Formula, Symmetry, Functional, Calculated energy gap [eV]
Mg3VBr8, R-3m, HSE06, 4.3
monoclinic CsAu(N₃)₄, "C2/c, no. 15", HSE06, 2.6
triclinic C₄H₄O₂, "P1̄, no. 2", HSE06, 5.2
monoclinic MgGa₂Br₈, "C2/m, no. 12", HSE06, 4.2
triclinic C₁₈H₂₄I₂, "P1̄, no. 2", r²SCAN+rVV10, 3.5
monoclinic NiPS, "P2₁/c, no. 14", HSE06, 0.0
C17H14FIO2S, P-1, HSE06, 3.5
monoclinic LiAc₂RhO₆, "C2/m, no. 12", HSE06, 1.2
monoclinic La₆RhSe₅, "C2/m, no. 12", r²SCAN+rVV10, 0.0
tetragonal BaPt₂Bi₂, "I4/mmm, no. 139", r²SCAN+rVV10, 0.0
orthorhombic Cs₂BeVS₄, "Fddd, no. 70", HSE06, 1.4
orthorhombic BiIn₂S₄, "Imma, no. 74", HSE06, 0.0
Ba2ZnAs2, Ibam, GW (G0W0 from r²SCAN), 1.4
orthorhombic VOCl₃, "Pnma, no. 62", HSE06, 3.9
monoclinic Rb₂LaBiSe₄, "P2/m, no. 10", HSE06, 2.4
monoclinic TaRu₂Te₆, "C2/m, no. 12", HSE06, 0.0
orthorhombic La₃SbN, "Cmmm, no. 65", r²SCAN+rVV10, 0.0
rhombohedral Pb₄CrSb₃O₁₃, "R3m, no. 160", HSE06, 1.9
orthorhombic La₅P₄S, "Immm, no. 71", r²SCAN+rVV10, 0.0
CsAgPaTe3, P21/m, HSE06, 1.5
SrLaMgRuO6, Pc, HSE06, 2.7
monoclinic SrSn₂F₆, "C2/c, no. 15", HSE06, 4.5
rhombohedral Ba₁₀N₅ClF₄, "R3̄m, no. 166", HSE06, 1.9
rhombohedral BaBe₈As₆, "R3̄, no. 148", HSE06, 0.9